Simulation summary

monoclinic HfO2 (space group P21/c), C on O's site next to Ta on Hf's site, charge +2, spin 1/2, on the O site with 3 Hf at a mean 2.08 Å, about C1 symmetry, nucleus: Ta with 6 O at 1.98 to 2.19 Å and 1 C at 2.05 Å, part of the defect, 2.05 Å from the atom with the most spin; PBEsol on HSE06 geometries (remark: transition-metal guests' couplings missed their lab check; much of the isotropic part may be the PAW potential's error; the PAW potential made test molecules' isotropic parts too large; the orbital term is left out, and may be large; the isotropic part lacks core polarization); A_iso(¹⁸¹Ta): 6.59 MHz